First-principles data

* on Rh(100), the step Rh(cyclo-CCHCHCHCH)(C2H4)2(a) → Rh(C2H4)2(a) + cyclo-CCHCHCHCH(a): harmonic transition-state theory on rev-vdW-DF2 (remark: this method missed its lab check on barriers; an adsorbate's ring lies on the surface, and has nearly left its metal; the saddle has no imaginary mode on a rigid slab) log10 kf(200 °C) in s⁻¹ 7.0, log10 kf(300 °C) in s⁻¹ 8.1, log10 kf(400 °C) in s⁻¹ 8.8
* dissociation of adsorbed OCHCC(O)O into adsorbed CHCC(O)O and O on Ir(100): harmonic transition-state theory on r2SCAN+rVV10//rev-vdW-DF2 (remark: the same calculation in rev-vdW-DF2 missed its lab check on barriers; the barrier may be too low, as DFT didn't follow the whole path) log10 kf(200 °C) in s⁻¹ 1.3, log10 kf(300 °C) in s⁻¹ 3.4, log10 kf(400 °C) in s⁻¹ 4.9, log10 of the reverse rate constant in s⁻¹ at 300 °C, per site at unit coverages 5.6
* dissociation of adsorbed BBr2 into adsorbed BBr and Br on Mo(111): harmonic transition-state theory on optB88-vdW//rev-vdW-DF2 (remark: the same calculation in rev-vdW-DF2 missed its lab check on barriers; no saddle was found on the path; a reactant or product has no intact minimum; further bonds break past the saddle) log10 kf(200 °C) in s⁻¹ 13.0, log10 kf(300 °C) in s⁻¹ 13.1, log10 kf(400 °C) in s⁻¹ 13.1
* elementary step HCOOH(ad) → COOH(ad) + H(ad) on acac-modified Ru(10-15) (ligand density 1.8 nm⁻²), 1.69 nm² cell, acac: acetylacetonate: harmonic transition-state theory on r2SCAN+rVV10//rev-vdW-DF2 (remark: the same calculation in rev-vdW-DF2 missed its lab check on clean surfaces' barriers; the saddle is mainly another motion than the bond's breaking) log10 kf(200 °C) in s⁻¹ 11.0, log10 kf(300 °C) in s⁻¹ 11.4, log10 kf(400 °C) in s⁻¹ 11.7, log10 of the reverse rate constant in s⁻¹ at 300 °C, per site at unit coverages 3.5